strontium titanate in No. 194 ((0001) biaxial strain, ε = +3.6%) was studied in PBE, where its hole mass (harmonic mean over directions) equals 1.588 m_e, its energy relative to the unstrained cell equals 27.48 meV/atom and its mean in-plane stress, positive in tension equals 9.470 GPa.
calcite-type scandium borate was studied in r2SCAN+rVV10, where its energy of formation equals -3.33 eV per atom.
Within PBEsol, dyscrasite (Ag3Sb) in No. 25 is found to have a density of states within about 0.2 eV of the Fermi level of 0.276 states/eV per atom, a mean Fermi velocity of 8.982 10⁵ m/s and an energy relative to the Pmmn structure of 51.92 meV/atom.
wurtzite cadmium telluride in No. 186 ((0001) biaxial strain, ε = -0.5%) was studied in SevenNet-0 (machine-learned potential), where its energy relative to the unstrained cell equals 0.319 meV/atom and its mean in-plane stress, positive in tension equals -0.281 GPa.
Within PBEsol, intermetallic InAg3 in No. 225 (with the lattice vectors of InSn3) is found to have a computed band gap of 0.00 eV.
ordered In0.5Ga0.5S in No. 187 ((0001) biaxial strain, ε = +1.5%) was studied in PBE+D3(BJ), where its volume equals 24.3 Å³ per atom.
Within PBEsol, hafnium titanium nitride (HfTiN) in No. 65 (+2.4% strain along [010], no Poisson relaxation) is found to have a mean distance to the nearest neighbour of 2.134 Å, a shortest distance from Ti to its first shell of neighbours of 2.082 Å and a longest distance from Ti to its first shell of neighbours of 2.100 Å.
tantalum tungsten titanium nitride (TaWTiN3) in No. 8 (under uniaxial strain of +1% in the [010] direction) was studied in CHGNet 0.3.0 (machine-learned potential), where its volume equals 10.5 Å³ per atom.